First-principles data

formula, method, clearing threshold in Δμ [eV], average surface stress σs [N/m], distance in μ from phase coexistence [eV], ΔE_seg [eV]
Sn in Si(001) under −1% strain exposed to As at Δμ_As = −0.1 eV, our DFT code (r²SCAN), -0.987, 1.87, 0.89, -0.492
P in Ge(001) under Cl at Δμ = −0.05 eV, VASP (PBE), -0.716, -0.123, 0.60, -0.356